Relaxed structures from a DFT study of a Ga vacancy near the interface of SiO2 on the polar faces of GaN

They can include metastable forms and reference structures, such as a clean host or a free molecule. Learned potentials proposed many of the starting structures, and made any amorphous part.

A periodic cell (Ga78H6N75O73Si33, charge -1), relaxed in r2SCAN:
265
Lattice="11.4786 0 0 -0.4415 11.4701 0 0.483 -0.349 25.1699" pbc="T T T"
N 2.224 8.81 0.408
N 8.392 7.16 0.481
N 4.508 11.066 0.581
N 9.303 4.133 0.677
N 6.178 4.826 0.725
N 3.149 5.681 0.68
N 0.045 6.431 0.684
N 5.341 7.955 0.655
N 1.805 0.414 0.815
N 0.929 3.412 0.836
N 10.628 9.513 0.801
N 7.633 10.301 0.811
N 10.23 1.142 0.903
N 7.116 1.872 0.885
N 4.03 2.667 0.955
Ga 10.179 7.684 1.246
Ga 3.996 9.291 1.205
Ga 7.939 5.385 1.26
Ga 1.805 7.007 1.25
Ga 7.119 8.493 1.316
Ga 0.943 10.042 1.311
Ga 6.674 0.059 1.382
Ga 3.63 0.828 1.353
Ga 8.89 2.383 1.44
Ga 2.683 3.943 1.427
Ga 11.044 4.687 1.351
Ga 4.92 6.147 1.358
Ga 0.483 1.647 1.506
Ga 5.799 3.131 1.523
Ga 9.365 10.832 1.482
N 7.964 5.411 3.236
N 1.804 6.959 3.219
N 10.158 7.696 3.221
N 3.996 9.237 3.186
N 6.655 0.043 3.325
N 3.578 0.811 3.317
N 11.05 4.642 3.302
N 4.892 6.17 3.285
N 7.095 8.456 3.253
N 0.92 9.995 3.263
N 0.486 1.593 3.419
N 8.854 2.357 3.382
N 5.773 3.11 3.43
N 2.672 3.895 3.354
N 9.316 10.763 3.397
Ga 0.024 6.441 3.899
Ga 8.408 7.178 3.925
Ga 5.314 7.961 3.923
Ga 2.252 8.728 3.91
Ga 10.637 9.457 3.947
Ga 1.818 0.292 3.978
Ga 10.184 1.08 4.027
Ga 7.091 1.816 4.018
Ga 3.988 2.595 4.008
Ga 0.906 3.394 3.995
Ga 9.277 4.157 3.965
Ga 6.216 4.919 3.991
Ga 3.127 5.688 3.951
Ga 7.531 10.23 3.974
Ga 4.446 10.994 3.952
N 2.231 8.708 5.844
N 1.791 0.271 5.93
N 0.891 3.351 5.922
N 9.266 4.126 5.911
N 6.199 4.897 5.924
N 3.122 5.651 5.88
N 0.01 6.411 5.863
N 8.395 7.158 5.863
N 5.308 7.936 5.859
N 10.62 9.446 5.899
N 7.513 10.219 5.91
N 4.438 10.989 5.89
N 10.168 1.043 5.968
N 7.069 1.806 5.951
N 3.973 2.579 5.954
Ga 11.039 4.619 6.527
Ga 1.801 6.925 6.484
Ga 10.137 7.668 6.535
Ga 6.63 0.01 6.573
Ga 3.563 0.768 6.581
Ga 0.472 1.559 6.557
Ga 8.832 2.335 6.554
Ga 5.753 3.113 6.567
Ga 2.651 3.886 6.56
Ga 7.946 5.405 6.581
Ga 7.052 8.417 6.598
Ga 4.007 9.191 6.59
Ga 0.911 9.944 6.554
Ga 9.275 10.699 6.565
Ga 4.878 6.189 6.652
N 1.8 6.895 8.408
N 3.898 9.261 8.446
N 6.621 -0.002 8.539
N 3.536 0.783 8.55
N 0.449 1.531 8.512
N 8.818 2.313 8.492
N 5.753 3.054 8.517
N 2.579 3.84 8.505
N 11.021 4.571 8.472
N 7.936 5.368 8.548
N 4.83 6.001 8.53
N 10.14 7.628 8.499
N 7.15 8.414 8.459
N 0.859 9.93 8.523
N 9.277 10.687 8.54
Ga 0.05 6.38 8.973
Ga 1.759 0.239 9.118
Ga 10.139 1.025 9.055
Ga 7.057 1.785 9.139
Ga 3.95 2.607 9.063
Ga 9.252 4.095 9.128
Ga 3.107 5.634 9.109
Ga 2.285 8.649 9.087
Ga 10.604 9.385 9.112
Ga 7.446 10.102 9.111
Ga 4.42 10.878 9.129
Ga 0.851 3.311 9.167
Ga 6.152 4.866 9.156
Ga 8.303 7.178 9.184
N 0.092 6.372 10.848
N 10.099 0.973 10.981
N 3.899 2.587 10.996
N 2.221 8.621 11.025
N 1.756 0.244 11.14
N 7.042 1.804 11.097
N 9.237 4.074 11.083
N 3.064 5.59 11.099
N 7.474 10.125 11.094
N 0.782 3.279 11.189
N 6.143 4.816 11.238
N 8.332 7.154 11.232
N 4.402 10.905 11.217
N 10.643 9.34 11.309
Ga 3.546 0.807 11.461
Ga 9.27 10.657 11.451
Ga 10.991 4.691 11.586
Ga 4.795 6.08 11.63
Ga 10.207 7.441 11.645
Ga 6.646 0.013 11.705
Ga 8.824 2.277 11.71
Ga 1.743 6.867 11.745
Ga 0.338 1.446 11.762
Ga 5.649 2.978 11.752
Ga 2.586 3.806 11.805
Ga 7.926 5.321 11.81
Ga 0.981 9.913 11.759
Ga 3.723 9.261 11.999
Ga 7.186 8.478 12.13
N 5.164 7.851 12.429
O 10.584 5.965 13.043
H 2.559 3.743 13.338
H 1.649 6.935 13.284
O 11.406 0.666 13.397
O 5.076 2.247 13.359
O 2.236 9.858 13.35
O 6.894 -0.028 13.473
O 9.196 2.165 13.484
O 8.143 5.326 13.624
O 5.048 6.842 13.644
O 7.667 9.064 13.796
Si 10.119 1.123 14.3
Si 9.578 5.626 14.272
Si 7.352 10.529 14.434
O 9.24 -0.204 14.718
Si 5.119 2.591 14.919
Si 2.666 9.688 14.932
O 3.332 8.222 15.042
O 6.137 3.864 15.06
O 10.159 4.402 15.127
O 3.202 5.557 15.05
Si 4.155 6.866 15.129
O 3.817 10.794 15.104
O 9.661 6.962 15.215
O 3.634 2.994 15.467
O 10.712 1.87 15.624
O 1.105 3.789 15.711
O 6.404 10.45 15.771
O 5.643 1.384 15.87
Si 2.665 4.218 15.86
Si 11.03 3.401 16.032
Si 5.477 -0.214 16.078
O 7.522 5.955 16.149
O 1.533 9.769 16.068
Si 6.933 4.433 16.332
O 5 6.875 16.526
Si 8.674 7.084 16.474
O 8.328 8.655 16.724
O 8.054 3.391 16.83
O 10.618 10.013 16.898
O 2.809 4.6 17.397
Si 0.646 9.704 17.427
O 5.816 4.584 17.509
O 10.531 3.544 17.594
Si 9.155 9.782 17.561
O 4.557 10.879 17.576
O 8.275 11.123 17.784
Si 5.459 6.109 17.931
O 9.314 6.61 17.89
Si 9.002 3.352 18.156
O 0.714 8.251 18.183
O 1.155 10.853 18.468
O 6.788 6.659 18.713
Si 2.939 5.087 18.907
O 8.781 1.971 18.955
O 4.232 6.081 18.977
Si 5.11 -0.099 19.114
Si 8.216 0.466 19.115
Si 8.31 6.148 19.089
O 9.516 9.292 19.068
O 8.504 4.537 19.158
O 6.628 0.416 19.31
O 4.176 1.218 19.285
O 1.627 5.946 19.29
Si 1.106 7.453 19.567
O 3.157 3.759 19.78
Si 1.403 -0.007 19.975
O 1.768 1.568 20.086
O 4.239 10.099 20.051
Si 3.272 2.208 20.205
O 2.329 8.278 20.202
O 8.821 -0.258 20.439
Si 9.636 10.205 20.412
O 10.924 11.174 20.418
O 8.719 6.812 20.484
O 11.333 7.268 20.599
Si 3.016 9.525 20.974
O 1.934 10.73 21.034
Si 9.911 7.481 21.348
O 9.698 9.075 21.547
O 3.973 2.259 21.651
O 5.273 0.022 22.332
O 3.252 8.976 22.489
Si 4.771 1.468 22.805
O 9.724 6.79 22.832
O 1.122 7.59 23.433
O 5.705 8.919 23.384
O 4.881 4.442 23.465
O 11.009 4.541 23.515
O 2.28 4.997 23.509
O 5.993 2.199 23.586
O 9.705 2.192 23.581
O 8.316 4.396 23.592
O 6.949 6.535 23.605
O 1.032 1.149 23.7
O 7.712 -0.289 23.767
O 4.231 6.868 23.758
O 8.288 8.604 23.764
Si 2.246 8.675 23.762
O 1.554 10.161 23.826
O 9.835 10.632 23.818
Ga 5.524 10.656 23.778
O 3.596 1.028 23.899
Ga 0.716 5.851 23.907
Si 8.507 7.02 23.908
Si 9.732 3.728 24.027
Ga 6.556 3.971 23.963
Ga 10.774 0.866 24.113
Si 3.725 5.338 24.058
Si 5.694 7.512 24.057
Si 2.226 0.24 24.228
Si 8.37 10.131 24.219
H 7.567 1.495 25.029
H 1.419 2.999 24.983
H 11.055 9.288 24.955
H 4.597 2.342 25.112

A periodic cell (Ga78H6N75O73Si33, charge -1), relaxed in r2SCAN:
265
Lattice="11.4786 0 0 -0.4415 11.4701 0 0.483 -0.349 25.1699" pbc="T T T"
N 2.288 8.86 0.413
N 8.448 7.215 0.493
N 4.583 11.123 0.584
N 9.368 4.193 0.678
N 6.238 4.891 0.723
N 3.209 5.743 0.693
N 0.101 6.49 0.694
N 5.4 8.022 0.663
N 1.874 0.472 0.828
N 0.995 3.479 0.832
N 10.696 9.574 0.805
N 7.711 10.366 0.82
N 10.302 1.2 0.889
N 7.186 1.939 0.875
N 4.097 2.734 0.944
Ga 1.864 7.071 1.247
Ga 10.241 7.747 1.244
Ga 4.06 9.357 1.203
Ga 3.705 0.895 1.336
Ga 8.002 5.443 1.255
Ga 7.186 8.56 1.312
Ga 1.014 10.101 1.306
Ga 6.749 0.127 1.369
Ga 8.964 2.443 1.427
Ga 2.748 4.006 1.422
Ga 11.107 4.75 1.352
Ga 4.984 6.212 1.354
Ga 0.551 1.715 1.493
Ga 5.866 3.197 1.51
Ga 9.443 10.9 1.482
N 8.045 5.504 3.234
N 1.877 7.054 3.219
N 10.234 7.786 3.225
N 4.074 9.328 3.193
N 6.739 0.136 3.318
N 3.661 0.904 3.309
N 2.749 3.985 3.349
N 11.129 4.732 3.305
N 4.969 6.265 3.287
N 7.174 8.547 3.256
N 1.002 10.082 3.26
N 0.567 1.687 3.408
N 8.937 2.448 3.374
N 5.852 3.201 3.418
N 9.403 10.856 3.399
Ga 3.197 5.781 3.93
Ga 0.101 6.533 3.898
Ga 8.488 7.27 3.926
Ga 5.397 8.059 3.907
Ga 2.328 8.821 3.908
Ga 10.724 9.549 3.941
Ga 4.531 11.094 3.938
Ga 1.898 0.385 3.958
Ga 10.271 1.179 4.021
Ga 7.174 1.913 4.003
Ga 4.069 2.691 3.996
Ga 0.984 3.485 3.992
Ga 9.357 4.251 3.96
Ga 6.3 5.008 3.968
Ga 7.618 10.327 3.958
N 1.883 0.385 5.907
N 7.159 1.931 5.934
N 4.063 2.705 5.941
N 0.982 3.468 5.919
N 9.352 4.253 5.906
N 6.293 5.012 5.902
N 3.202 5.769 5.86
N 0.101 6.528 5.864
N 8.484 7.28 5.876
N 5.404 8.059 5.867
N 2.322 8.826 5.852
N 10.726 9.56 5.889
N 7.617 10.337 5.896
N 4.537 11.11 5.883
N 10.27 1.168 5.96
Ga 8.924 2.459 6.538
Ga 11.13 4.737 6.528
Ga 1.888 7.041 6.49
Ga 10.24 7.794 6.54
Ga 9.39 10.82 6.546
Ga 6.742 0.136 6.557
Ga 3.645 0.898 6.55
Ga 0.581 1.675 6.561
Ga 5.844 3.236 6.561
Ga 2.738 4.009 6.557
Ga 8.031 5.522 6.595
Ga 4.962 6.286 6.571
Ga 7.158 8.556 6.575
Ga 4.092 9.322 6.551
Ga 1.002 10.078 6.564
N 4.914 6.089 8.448
N 1.903 7.034 8.415
N 3.974 9.449 8.428
N 6.762 0.152 8.51
N 3.633 0.923 8.499
N 0.595 1.663 8.515
N 8.914 2.458 8.464
N 5.841 3.231 8.506
N 2.689 3.999 8.496
N 11.123 4.71 8.469
N 10.245 7.788 8.492
N 7.345 8.616 8.458
N 0.984 10.089 8.536
N 9.433 10.823 8.492
N 8.017 5.511 8.557
Ga 10.256 1.175 9.021
Ga 0.145 6.512 9.001
Ga 7.16 1.949 9.138
Ga 4.045 2.746 9.066
Ga 9.354 4.228 9.134
Ga 2.342 8.782 9.117
Ga 4.549 11.116 9.11
Ga 1.902 0.387 9.211
Ga 0.958 3.455 9.186
Ga 3.216 5.785 9.194
Ga 8.446 7.289 9.226
Ga 10.723 9.534 9.204
Ga 7.648 10.326 9.179
Ga 6.245 5.031 9.266
N 10.228 1.173 10.899
N 0.224 6.51 10.865
N 3.984 2.749 10.952
N 7.127 1.942 11.085
N 9.351 4.203 11.07
N 3.231 5.751 11.12
N 2.391 8.783 11.052
N 7.74 10.351 11.121
N 4.543 11.123 11.084
N 0.894 3.418 11.205
N 8.511 7.263 11.199
N 10.798 9.482 11.243
N 1.927 0.392 11.268
N 6.214 4.946 11.272
Ga 4.191 9.263 11.411
Ga 11.103 4.833 11.605
N 5.501 8.033 11.616
Ga 6.793 0.133 11.694
Ga 3.756 1.016 11.701
Ga 0.434 1.559 11.695
Ga 8.919 2.411 11.669
Ga 5.721 3.113 11.726
Ga 10.349 7.593 11.657
Ga 9.531 10.89 11.687
Ga 2.715 3.992 11.8
Ga 8.011 5.447 11.784
Ga 1.906 7.001 11.774
Ga 1.126 10.008 11.888
Ga 4.921 6.271 12.028
Ga 7.263 8.608 11.956
O 10.658 6.015 13.071
O 10.948 0.317 13.198
O 4.897 2.043 13.208
H 2.681 3.912 13.326
H 1.678 6.96 13.283
O 8.985 2.047 13.446
O 6.698 -0.141 13.451
O 8.203 5.29 13.577
O 1.495 9.754 13.644
O 7.604 9.016 13.724
O 4.765 6.177 13.875
Si 9.843 0.962 14.269
Si 9.624 5.574 14.254
Si 7.13 10.396 14.424
Si 4.981 2.423 14.805
O 8.499 11.213 14.845
O 6.104 3.611 14.884
O 3.205 8.063 14.904
Si 2.41 9.472 14.923
O 10.154 4.271 15.028
O 3.555 10.634 14.969
Si 3.922 6.634 15.161
O 3.541 2.944 15.331
O 9.632 6.837 15.275
O 2.755 5.512 15.432
O 10.622 1.695 15.482
O 5.431 1.195 15.747
O 0.999 3.492 15.736
O 6.122 10.238 15.707
Si 10.911 3.211 15.973
Si 2.508 4.012 15.97
O 7.38 5.838 16.043
Si 4.755 11.072 15.969
Si 6.799 4.305 16.17
O 1.539 9.533 16.28
Si 8.531 6.941 16.438
O 4.783 6.779 16.578
O 7.927 3.294 16.732
O 8.188 8.514 16.675
O 10.503 9.869 16.86
O 5.642 4.43 17.308
O 10.371 3.335 17.516
Si 0.505 9.58 17.489
Si 9.023 9.646 17.492
O 4.257 10.797 17.488
O 2.676 4.035 17.56
O 8.11 10.967 17.702
Si 5.285 5.917 17.873
O 9.131 6.457 17.866
Si 8.836 3.195 18.076
O 0.526 8.162 18.299
O 0.932 10.785 18.509
O 6.617 6.417 18.704
O 8.581 1.812 18.858
Si 2.765 4.843 18.936
O 4.087 5.785 18.948
Si 4.881 -0.176 19.015
Si 8.012 0.31 19.012
O 9.377 9.181 19.013
O 8.377 4.358 19.121
Si 8.154 5.966 19.067
O 6.422 0.279 19.168
O 1.474 5.793 19.172
O 3.99 1.163 19.263
Si 1.006 7.288 19.579
Si 1.2 -0.149 20.037
O 2.886 3.659 20.009
O 4.023 10.052 20.001
O 2.286 8.032 20.228
O 1.649 1.388 20.271
Si 3.125 2.092 20.284
Si 9.441 10.096 20.356
O 8.148 11.059 20.355
O 10.694 11.109 20.447
O 8.618 6.631 20.457
O 11.255 7.112 20.644
Si 2.871 9.369 20.93
O 1.667 10.444 21.039
Si 9.797 7.36 21.295
O 9.528 8.949 21.477
O 3.966 2.172 21.657
O 5.352 0.024 22.32
O 3.243 8.933 22.457
Si 4.838 1.461 22.794
O 9.676 6.752 22.82
O 5.735 8.953 23.377
O 4.911 4.46 23.486
O 11.059 4.583 23.516
O 2.32 5.048 23.534
O 1.116 7.648 23.482
O 6.051 2.231 23.555
O 9.775 2.227 23.592
O 8.357 4.407 23.602
O 6.978 6.564 23.632
O 1.117 1.194 23.706
O 7.784 -0.248 23.777
O 4.28 6.903 23.773
O 8.324 8.64 23.802
Si 2.279 8.705 23.764
O 1.627 10.203 23.849
Ga 5.598 10.689 23.771
O 9.909 10.658 23.8
O 3.697 1.024 23.933
Ga 0.752 5.898 23.908
Si 8.531 7.056 23.926
Si 9.785 3.766 24.025
Ga 6.599 4.002 23.951
Ga 10.853 0.898 24.09
Si 3.771 5.38 24.069
Si 5.735 7.556 24.065
Si 2.303 0.28 24.241
Si 8.444 10.173 24.223
H 7.642 1.56 25.019
H 1.484 3.075 24.978
H 11.124 9.345 24.959
H 4.658 2.411 25.099

A periodic cell (Ga78H6N75O73Si33, charge +1), relaxed in r2SCAN:
265
Lattice="11.4786 0 0 -0.4415 11.4701 0 0.483 -0.349 25.1699" pbc="T T T"
N 2.27 8.863 0.412
N 8.441 7.211 0.5
N 4.576 11.135 0.578
N 9.361 4.191 0.695
N 6.23 4.891 0.733
N 3.196 5.749 0.7
N 0.093 6.494 0.701
N 5.389 8.025 0.668
N 1.864 0.475 0.836
N 0.988 3.482 0.844
N 10.682 9.575 0.819
N 7.702 10.37 0.831
N 10.294 1.199 0.902
N 7.175 1.939 0.891
N 4.086 2.744 0.956
Ga 7.995 5.441 1.244
Ga 1.854 7.078 1.238
Ga 10.231 7.747 1.236
Ga 4.038 9.372 1.164
Ga 3.695 0.901 1.32
Ga 11.101 4.754 1.345
Ga 4.973 6.21 1.335
Ga 7.182 8.563 1.288
Ga 1.001 10.106 1.298
Ga 6.736 0.126 1.363
Ga 8.956 2.441 1.424
Ga 2.739 4.014 1.422
Ga 0.543 1.716 1.49
Ga 5.857 3.198 1.511
Ga 9.431 10.902 1.484
N 8.04 5.499 3.245
N 1.866 7.06 3.236
N 10.223 7.786 3.238
N 4.035 9.357 3.158
N 6.727 0.136 3.336
N 3.647 0.916 3.311
N 11.125 4.736 3.312
N 4.958 6.264 3.286
N 7.167 8.549 3.251
N 0.982 10.089 3.265
N 0.556 1.691 3.417
N 8.926 2.444 3.384
N 5.844 3.206 3.433
N 2.741 3.996 3.365
N 9.385 10.855 3.418
Ga 5.353 8.093 3.799
Ga 9.358 4.243 3.946
Ga 6.297 5.011 3.946
Ga 3.185 5.79 3.915
Ga 0.09 6.534 3.89
Ga 8.479 7.264 3.901
Ga 2.31 8.837 3.903
Ga 10.714 9.551 3.935
Ga 7.602 10.327 3.942
Ga 4.508 11.104 3.93
Ga 1.888 0.389 3.951
Ga 10.264 1.179 4.013
Ga 7.165 1.915 4.001
Ga 4.057 2.694 3.989
Ga 0.976 3.486 3.984
N 5.325 8.127 5.737
N 1.873 0.387 5.913
N 0.987 3.471 5.925
N 9.366 4.231 5.905
N 6.29 5.035 5.923
N 3.213 5.79 5.904
N 0.086 6.529 5.881
N 8.458 7.268 5.894
N 2.295 8.841 5.858
N 10.706 9.559 5.899
N 7.588 10.311 5.946
N 4.514 11.13 5.886
N 10.261 1.155 5.971
N 7.148 1.938 5.951
N 4.058 2.719 5.95
Ga 4.976 6.376 6.383
Ga 7.064 8.521 6.388
Ga 6.707 0.146 6.544
Ga 0.577 1.674 6.549
Ga 8.923 2.445 6.538
Ga 5.829 3.248 6.546
Ga 2.738 4.01 6.542
Ga 11.137 4.731 6.526
Ga 1.868 7.067 6.478
Ga 10.221 7.801 6.526
Ga 9.379 10.813 6.531
Ga 3.628 0.911 6.556
Ga 8.066 5.478 6.588
Ga 4.045 9.363 6.579
Ga 0.98 10.088 6.574
N 5.86 6.741 8.268
N 6.728 7.624 8.256
N 1.88 7.065 8.415
N 6.724 0.174 8.511
N 3.626 0.958 8.508
N 0.6 1.663 8.514
N 8.917 2.411 8.473
N 5.82 3.317 8.511
N 2.717 4.034 8.497
N 11.163 4.702 8.477
N 10.161 7.804 8.497
N 4.02 9.407 8.462
N 9.394 10.785 8.493
N 8.136 5.385 8.569
N 0.944 10.092 8.552
Ga 10.289 1.169 9.03
Ga 0.084 6.532 9.003
Ga 7.133 2.006 9.146
Ga 4.044 2.749 9.095
Ga 2.356 8.837 9.116
Ga 4.491 11.098 9.112
Ga 1.906 0.381 9.222
Ga 0.963 3.43 9.205
Ga 9.438 4.14 9.167
Ga 10.716 9.528 9.248
Ga 6.388 4.986 9.338
Ga 2.885 5.737 9.303
Ga 8.506 7.138 9.284
Ga 7.704 10.69 9.305
N 10.232 1.148 10.908
N 0.234 6.513 10.865
N 3.988 2.757 10.976
N 7.124 1.949 11.089
N 9.382 4.179 11.101
N 3.259 5.767 11.117
N 2.385 8.79 11.056
N 7.728 10.36 11.14
N 4.53 11.131 11.092
N 0.913 3.415 11.223
N 8.514 7.25 11.21
N 1.926 0.394 11.281
N 6.235 4.947 11.294
N 10.793 9.469 11.277
Ga 4.198 9.257 11.392
N 5.511 8.03 11.544
Ga 11.126 4.836 11.636
Ga 6.745 0.153 11.738
Ga 3.751 1.015 11.729
Ga 0.435 1.548 11.732
Ga 8.926 2.391 11.697
Ga 10.363 7.584 11.717
Ga 5.719 3.108 11.776
Ga 2.732 3.98 11.837
Ga 8.043 5.423 11.828
Ga 1.912 7.041 11.799
Ga 9.554 10.88 11.756
Ga 1.138 10.014 11.917
Ga 7.241 8.592 11.97
Ga 4.958 6.304 12.056
O 10.648 6.058 13.07
O 10.964 0.333 13.218
O 4.913 2.039 13.22
H 1.707 6.881 13.298
H 2.717 4.005 13.357
O 6.72 -0.143 13.476
O 8.971 2.019 13.462
O 8.222 5.291 13.604
O 7.633 9.022 13.705
O 1.491 9.736 13.66
O 4.775 6.172 13.872
Si 9.847 0.963 14.307
Si 9.643 5.587 14.287
Si 7.146 10.383 14.45
Si 5 2.422 14.832
O 6.122 3.611 14.886
O 3.212 8.051 14.878
Si 2.42 9.464 14.941
O 8.524 11.19 14.852
O 10.209 4.267 14.992
O 3.568 10.624 14.97
Si 3.93 6.63 15.169
O 3.553 2.943 15.326
O 9.654 6.842 15.301
O 2.766 5.502 15.416
O 10.625 1.703 15.502
O 5.451 1.182 15.748
O 1.023 3.475 15.742
O 6.126 10.219 15.712
Si 10.934 3.22 15.989
Si 2.525 4.009 15.986
O 7.398 5.846 16.04
Si 4.76 11.061 15.986
Si 6.814 4.314 16.179
O 1.555 9.519 16.294
Si 8.541 6.95 16.463
O 4.791 6.779 16.575
O 7.948 3.306 16.727
O 8.202 8.525 16.673
O 10.517 9.871 16.863
O 5.651 4.438 17.306
O 10.381 3.365 17.517
Si 0.515 9.579 17.504
Si 9.039 9.652 17.504
O 4.259 10.798 17.499
O 2.698 4.048 17.568
O 8.124 10.973 17.702
Si 5.292 5.923 17.882
O 9.14 6.465 17.885
Si 8.846 3.206 18.084
O 0.53 8.161 18.309
O 0.943 10.787 18.517
O 6.626 6.426 18.702
O 8.597 1.817 18.852
Si 4.892 -0.172 19.03
Si 8.025 0.316 19.015
Si 2.774 4.852 18.95
O 4.095 5.798 18.954
O 9.387 9.184 19.022
O 8.377 4.363 19.126
Si 8.158 5.972 19.082
O 6.433 0.283 19.162
O 1.48 5.797 19.181
O 4.003 1.165 19.284
Si 1.011 7.29 19.59
Si 1.207 -0.142 20.043
O 2.897 3.665 20.016
O 4.037 10.051 20.01
O 2.288 8.037 20.241
O 1.649 1.397 20.272
Si 3.127 2.098 20.294
Si 9.448 10.1 20.366
O 8.158 11.067 20.359
O 8.617 6.633 20.474
O 10.705 11.108 20.46
O 11.259 7.115 20.656
Si 2.877 9.377 20.933
O 1.682 10.46 21.048
Si 9.801 7.366 21.301
O 9.524 8.954 21.491
O 3.95 2.186 21.679
O 5.35 0.039 22.313
O 3.237 8.944 22.471
Si 4.829 1.469 22.802
O 9.682 6.754 22.83
O 5.731 8.959 23.387
O 4.902 4.457 23.503
O 11.058 4.57 23.537
O 2.307 5.051 23.543
O 1.094 7.653 23.489
O 6.042 2.229 23.579
O 9.748 2.22 23.62
O 8.354 4.421 23.627
O 6.97 6.561 23.637
O 1.109 1.211 23.726
O 7.786 -0.242 23.789
O 4.272 6.905 23.779
O 8.315 8.635 23.825
Si 2.256 8.713 23.756
Ga 5.6 10.699 23.751
O 9.912 10.652 23.822
O 3.696 1.015 23.948
Ga 6.593 4 23.944
Ga 0.738 5.903 23.897
Si 8.526 7.047 23.922
O 1.599 10.207 23.862
Si 9.777 3.763 24.035
Ga 10.845 0.896 24.087
Si 3.759 5.383 24.066
Si 5.728 7.557 24.06
Si 2.292 0.284 24.241
Si 8.441 10.172 24.226
H 7.627 1.562 25.033
H 1.48 3.077 24.989
H 11.105 9.35 24.972
H 4.654 2.427 25.11
